DFT results

| crystal | space group | case | functional | remark | result |
|---|---|---|---|---|---|
| intermetallic Sc$_3$MgIn (0 1 0) | Cmcm | - | r²SCAN | - | γ$_{surf}$ 1.15 J m⁻² |
| calcium cobalt oxide Ca$_4$CoO$_6$ | R$\bar{3}$c | - | r²SCAN | - | V/N 12.0 Å3/atom |
| Ca2AuSi3 | Fmmm | (010) surface | r²SCAN | - | γ$_{surf}$ 1.21 J m⁻² |
| rhenium gallium arsenide ReGa$_{26}$As$_{27}$ | F$\bar{4}$3m | - | r²SCAN | - | net spin moment 0.00 Bohr magnetons per atom |
| titanium germanide Ti$_6$Ge$_5$ | Ibam | (1 0 1) surface plane | r2SCAN+rVV10 | - | γ$_{surf}$ 1.95 J m⁻² |
| KCrO2 | P63/mmc | - | r²SCAN | - | elongation of the Wulff polyhedron 1; flatness of the minimum-surface-energy crystal shape 1.26; average surface energy γ$_{avg}$ of the Wulff particle 0.90 J m⁻²; ΔE$_f$ (5 nm particle) -2.063 eV/atom; Wulff crystal sphericity 0.921 |
| beryllium carbide Be$_2$C | Fm$\bar{3}$m | - | the study of doping limits (r2SCAN, against HSE06's band edges) | - | n-type doping limit (E$_{CBM}$ − E$_F$) 0.36 eV; Fermi-level limit for hole doping, measured upward from the top of the valence band -0.74 eV |
| Zn$_3$O(SO$_4$)$_2$ | C2/c | - | r2SCAN+rVV10 | - | D$_{calc}$ 4.02 g/cm³; energy above the lowest-energy combination of other phases 16 meV/atom; cohesive energy (E$_{coh}$) 4.21 eV/atom |
| orthorhombic Ba$_2$SiO$_4$ | - | - | a calculation of effective masses (r2SCAN on HSE06's structure, without spin-orbit coupling) | - | magnitude of the exchange splitting of the conduction band edge 0.00 eV; interband spacing to the next-higher band at the electron band edge 0.20 eV; smallest energy separation to the next band among states near the valence band maximum 0.00 eV; hole effective mass in the lightest direction 1.61 m₀; hole effective mass in the heaviest direction 22.99 m₀; depth of the highest opposite-spin valence state below the valence band maximum 0.00 eV |
| barium calcium phosphide Ba$_2$CaP$_2$ | Ibam | - | r2SCAN+rVV10 | - | net spin moment 0.00 Bohr magnetons per atom |
| indium tin sulfide In$_4$SnS$_8$ | R3m | temperature: 300, doping: 20 | a constant relaxation time in r2SCAN with spin-orbit coupling | - | thermopower at 300 K for electron doping of 10²⁰ cm⁻³ within the constant scattering time approximation -30 μV/K; Seebeck coefficient at 300 K and a hole concentration of 10²⁰ cm⁻³ in the constant relaxation time approximation 345 μV/K |
| lithium nickel titanium oxide Li$_5$Ni$_3$Ti$_2$O$_{10}$ | P$\bar{1}$ | - | r2SCAN+U | the magnetic order is undecided | maximum local magnetic moment 1.63 μ_B; saturation magnetisation μ_0M_s 0.33 T; energy change from FM to the most stable non-FM ordering 0.0 meV per magnetic atom |